Computed values

| Crystal | Space group | System | Functional | net spin magnetisation per cell [Bohr magnetons] | Maximum spin magnetic moment on a single atom [Bohr magnetons] |
|---|---|---|---|---|---|
| hexagonal YH3O3 | P63/m | Ba substituting for Y, 1 in 4 | mBJ | 1 | 0.134 |